First-principles data

[PBE] Sn3Pt4Si3 (P-6m2, no. 187): lattice parameter a = 4.167 Å, unit cell dimension c = 12.94 Å, mass per unit volume = 10.42 g/cc, mean nearest-neighbor separation = 2.619 Å